## MgAg3, (0001) film, about 7 Å thick, with Zn for the outermost Ag
GGA-PBEsol results
work function φ: 4.27 eV

## monoclinic HfNbV2O8 (No. 8)
GGA-PBEsol results
density of states within about 0.4 eV of the Fermi energy: 0.300 states/eV per atom
DOS spin polarization near EF: 97.63 %
maximum local spin moment: 1.153 μ_B

## orthorhombic ScNbO4 (No. 30), Ge on the Nb site (Ge_Nb), 1 in 8
DFT-LDA results
remark: doubtful: it includes the strain energy of another functional's geometry
substitution energy E_sub: 6.51 eV

## rhombohedral Ba3Sr3SnGeO2 (No. 166)
MACE-MPA-0 (machine-learned potential) results
G_VRH: 30.12 GPa
Hill-averaged Young's modulus: 73.88 GPa
stiffness matrix element C11: 84.44 GPa
stiffness matrix element C12: 24.35 GPa
stiffness matrix element C13: 24.36 GPa
stiffness matrix element C33: 90.13 GPa